Computed values

| Compound | Space group | Case | Method | Remark | RPBE dissociative adsorption energy of N2 (adjacent fragments) [eV] |
|---|---|---|---|---|---|
| TiMoRu2As2 | P21/m | (010) surface | RPBE | on (010), nearest to Mo | -3.33 |